Calculated properties

near-interfacial V_O in an amorphous Hf0.5Zr0.5O2/SiO2 bilayer, both layers amorphous, mixed Hf/Zr coordination (2 Hf, 1 Zr), 2.7 Å inside a-Hf0.5Zr0.5O2 from interface 1 by HSE06 (remark: one site in one model; a metastable level; the glass itself may hold the carrier; includes a wider rearrangement of the stack; not converged with the cell's size; this method missed its lab check) => trap energy E_T − E_V for the +1/0 transition, with respect to the a-Hf0.5Zr0.5O2 valence band 4.32 eV, E_C − E_t (+1/0, a-Hf0.5Zr0.5O2) 0.99 eV, trap energy E_T − E_V for the +1/0 transition, with respect to the a-SiO2 valence band 5.06 eV, E_C − E_t (+1/0, a-SiO2) 2.42 eV
O vacancy decorated with NH near the interface of amorphous Al2O3 on amorphous InGaZn4O7, distance from interface 1 into the amorphous Al2O3: 0.1 Å by HISS (remark: one site in one model; a nearby site is lower; a lower state of another sort isn't counted; a lower structure may be missing; includes a wider rearrangement of the stack; not checked against measurements) => passivation energy relative to N2 and H2 molecular reservoirs (negative = exothermic), E_F at midgap of amorphous InGaZn4O7 0.52 eV, passivation reaction energy using NH3 as the source and giving off H2 (negative for exothermic), with E_F at mid-gap of amorphous InGaZn4O7 1.75 eV
Cl-terminated Si0.5Ge0.5(100)-(2×1) surface with one Cl per dimer atom, etch step (*Si)GeCl3 + *Si-Cl → *Si-*Si + GeCl4(g), where the two that stay were already bonded before the step (GeCl4 leaving, with a neighbour's Cl; once the site has reacted with 2 Cl2), initial bond lengths at one Ge site: Ge–Cl 2.17, 2.17, 2.17 Å, Ge–Si 2.52 Å, cell area 1.22 nm² by rev-vdW-DF2//r2SCAN+rVV10 (remark: not checked against measurements; includes the strain of a crowded layer; one random arrangement of the alloy) => E_rxn to the separated products, best site found 0.03 eV, reaction energy with the adsorbed products as the final state -0.13 eV
gas-phase reaction WO2(OEt)2 → WO2(OEt) + OEt by CCSD(T)//PBE0-D3(BJ) (remark: not checked against measurements) => bond-breaking enthalpy at 298 K 449.7 kJ mol⁻¹
the gas-phase reaction Ir(Me-amd)3 → Ir(Me-amd)2 + Me-amd, Me-amd: N,N'-dimethylacetamidinato by ωB97M-V//PBE0-D3(BJ) (remark: not checked against measurements) => bond-breaking enthalpy at 298 K 269.4 kJ mol⁻¹, Gibbs free energy change of the reaction at 298 K and 1 bar 211 kJ mol⁻¹, Gibbs free energy change of the reaction at 500 K and 1 bar 169 kJ mol⁻¹, Gibbs free energy change of the reaction at 700 K and 1 bar 126 kJ mol⁻¹
cubic Sc2O3, arsenic dopant on an oxygen site by DD-RSH-CAM (remark: a charge may not be stable; the host's gap may be too wide; this method missed its lab check) => (+3/+4) defect level above the top of the valence band 2.85 eV, (+3/+4) defect level below the bottom of the conduction band 4.42 eV
a-Si:H with 10 at.% H (H12Si108 model), reaction Si-H + H2O → Si-OH + H2 of one molecule with one Si-H bond, at one 1.5 Å bond picked for a low product, with the attacked Si bonded to 1 H and 3 Si, and the leaving H to 1 Si, in the product by r2SCAN+rVV10 (remark: a learned potential made the glass) => q_Bader(attacked Si) 0.97 e, AIM charge on the oxygen atom from the reactant molecule -1.43 e
acac adsorbed on Si-terminated NiSi2(111), acac: acetylacetonate by rev-vdW-DF2 => sum of net atomic Bader charges over the adsorbate -1.07 e, ΔΦ_ads at an area of 1.15 nm² per adsorbate -1.09 eV, maximum harmonic vibrational wavenumber of the adsorbate 3103 cm-1
aqueous conversion of [MoO2(C2H3O3)(OH)(H2O)] (distorted octahedral, singlet, ligand bound by 1 alcohol OH and 1 carboxyl O, protonated at coordinated alcohol O) to [MoO2(C2H3O3)(OH)] (trigonal bipyramidal, singlet, ligand bound by 1 alcohol O and 1 carboxyl O, protonated at carboxyl O), balanced by liquid water; ligand, in any protonation state: glycolate by ωB97M-V/SMD//B3LYP-D4 with no outer waters (remark: not checked against measurements) => standard-state Gibbs free energy change (25 °C) -0.5 kJ mol⁻¹
Al(N(CH3)2)(acac)* decomposition to Al(N(CH3)2)* + acac* over RhAl(110) (Al/Rh-terminated), acac: acetylacetonate by rev-vdW-DF2 (remark: DFT didn't follow the whole path) => d(Al–O) at the transition state for the bond being cleaved 2.60 angstrom, magnitude of the TS imaginary frequency with the slab atoms held fixed 70 cm-1, net Bader charge of the adsorbate at the transition state 0.08 e, change in forward activation energy on including zero-point energy -0.08 eV
Ge (Fd-3m, no. 227), fully relaxed (111)[11-2] shear deformation by r2SCAN => E_strain at shear strain γ = 1.4% 0.6 meV per atom, E_strain at shear strain γ = 3.5% 4.0 meV per atom, E_strain at shear strain γ = 7% 15.4 meV per atom, E_strain at shear strain γ = 10.5% 33.3 meV per atom, E_strain at shear strain γ = 14% 56.5 meV per atom, E_strain at shear strain γ = 17.5% 83.6 meV per atom
dissociative electron capture by gaseous SbO2 to give SbO + O⁻ by PBE0-D3(BJ)//ωB97X-D3(BJ) (remark: not checked against measurements) => thermochemical threshold E_th(0 K) 1.67 eV
a-SiO2 slab with 4.1 surface OH per nm², (1,3-cyclohexadiene)(p-cymene)ruthenium adsorbed on a full inhibitor layer of acetic acid (bound by AcOH + OH* → C2H3O2* + H2O; 3.4 per nm²), 1.45 nm² periodic slab model by transition-state theory on optB88-vdW//r2SCAN+rVV10 (remark: not checked against measurements; one patch of a glass that a learned potential made; the slab has a lower form; with estimated vibrations) => activation energy of non-dissociative desorption at 250 °C (Arrhenius) 1.05 eV, decadic logarithm of the molecular desorption rate constant in s⁻¹ at 150 °C 6.4, decadic logarithm of the molecular desorption rate constant in s⁻¹ at 250 °C 8.9, decadic logarithm of the molecular desorption rate constant in s⁻¹ at 350 °C 10.5
gaseous ZrMeCl2⁺, singlet, cation of: dichloro(methyl)zirconium by ωB97X-D3(BJ) => energy of zero-point vibrations 1.001 eV, lowest harmonic wavenumber ν̃_min 101 cm-1, highest harmonic frequency 3129 cm-1
cyclo-C(CHCH2)CHCHCHCHCH_ads at the Mo(111) surface by detailed balance with unit sticking on r2SCAN+rVV10//rev-vdW-DF2 (remark: the same calculation in rev-vdW-DF2 missed its lab check on binding energies) => log10(k_d/s⁻¹) for desorption at 200 °C -20.4, log10(k_d/s⁻¹) for desorption at 300 °C -13.5, log10(k_d/s⁻¹) for desorption at 400 °C -8.7
amorphous In-Ga-Zn-O (In:Ga:Zn = 3:1:2), O atom (bonded to 2 In and 1 Ga; 3.27 Å from the defect) at an O vacancy (charge +2; the missing O was bonded to 3 In and 1 Zn; nearest metals Zn at 1.9 Å, In at 1.9 Å, In at 2.6 Å, In at 2.9 Å and In at 3.0 Å) by r2SCAN (remark: such values missed their lab check; a learned potential made the glass) => electric quadrupole coupling constant C_Q of the O-17 nucleus 3.68 MHz, electric-field-gradient (EFG) asymmetry η 0.13